heterobilayer of ZrSSe over SnSe2, stacked AbC CaB, with atomic planes S, Zr, Se from the bottom up in the upper layer, stacking written from the bottom layer up, anion sites capitalized, lattice mismatch fully accommodated by strain; DFT (LDA) (remark: not checked against measurements); E − E(AbC AbC) 67.63 meV per unit cell; interlayer distance between facing atomic planes 3.443 Å; potential step (top vacuum minus bottom vacuum) -271.0 mV
PtSSe monolayer (S-Pt-Se from the bottom) on PtSe2, the upper layer displaced by 1/6 of the long diagonal of the cell relative to AbC CaB stacking, commensurate cell strained to a common lattice, A/B/C lettering from the lowest plane up, upper case for anions, AbC AbC at a shift of 1/3; r2SCAN+rVV10 (remark: not checked against measurements); E − E(AbC AbC) 84.46 meV per unit cell; interlayer distance between facing atomic planes 3.394 Å; potential step (top vacuum minus bottom vacuum) 586.4 mV
a bilayer of HfSSe (Se-Hf-S from the bottom) on SnS2 in AbC CaB stacking, sites lettered from the bottom, anions in capitals, strained to a common lattice; HSE06-D3(BJ) on r2SCAN+rVV10 geometries (remark: not checked against measurements; sensitive to the layer spacing, which this method didn't relax); E − E(AbC AbC) 124.33 meV per unit cell
a parallel bilayer of CaI2 in AbC CaB stacking, sites lettered from the bottom, anions in capitals; HSE06-D3(BJ) on r2SCAN+rVV10 geometries (remark: not checked against measurements; sensitive to the layer spacing, which this method didn't relax); E − E(AbC AbC) 113.33 meV per unit cell